Calculated properties

We ran LAK + Boltzmann transport with a constant mean free path on LaPd3S4 (Pm-3n, No. 223) (r2SCAN-relaxed structure) (remark: the same calculation in r2SCAN missed its lab check; the mean Hall coefficient's sign depends on the scattering that is assumed) and found that its ordinary low-field Hall coefficient RH at 295 K (negative for electrons) is 2.76 ×10⁻¹⁰ m³/C.

We ran HSE06 + Boltzmann transport with a constant mean free path on ScRuGe (P-62m) (r2SCAN structure) (remark: the same calculation in r2SCAN missed its lab check; the mean Hall coefficient's sign depends on the scattering that is assumed; so anisotropic that a polycrystal's value can lie far from the mean; numerically unsure, as it hardly conducts in one direction) and found that its weak-field ordinary Hall coefficient at 295 K with the magnetic field along the a axis is -25.3 ×10⁻¹⁰ m³/C, its ordinary weak-field Hall coefficient at 295 K with the field along the c axis (negative for electron-like carriers) is -55.4 ×10⁻¹⁰ m³/C and its orientation-averaged normal Hall coefficient at 295 K (low field, negative for n-type conduction) is -35.3 ×10⁻¹⁰ m³/C.